baddeleyite-type HfO$_2$, Cd$_{Hf}$ defect, charge -1, spin 1/2, about C1 symmetry, nucleus: O with 2 Hf at 2.08 to 2.13 Å, 1 O at 2.39 Å and 1 Cd at 2.46 Å, with the most spin
functional: HSE06
remark: this charge is never the stable one
p contribution to the site's PAW-sphere spin magnetisation: 0.592 electrons